First-principles data

Crystal & System & Functional & Remark & Result \\
\hline
CH$_{3}$CH$_{2}$OH(ads) → CH$_{3}$CHOH(ads) + H(ads) on Ru(0001) at a PhEt precoverage of 1.3 nm⁻² & 1.59 nm² cell, PhEt: ethylbenzene & harmonic transition-state theory on RPBE//rev-vdW-DF2 & the reactant is unbound in this method, so this means little & log10(k$_{1}$/s⁻¹), forward step, T = 200 °C 0.6; log10(k$_{1}$/s⁻¹), forward step, T = 300 °C 2.7; log10(k$_{1}$/s⁻¹), forward step, T = 400 °C 4.2 \\
AlI* + H* → Al* + HI* on the Mo(321) surface & - & harmonic transition-state theory on rev-vdW-DF2 & this method missed its lab check on barriers; no saddle, and the path may rise further & log10(k$_{f}$/s⁻¹) at 200 °C, per site at unit coverages -8.9; log10(k$_{f}$/s⁻¹) at 300 °C, per site at unit coverages -5.0; log10(k$_{f}$/s⁻¹) at 400 °C, per site at unit coverages -2.2 \\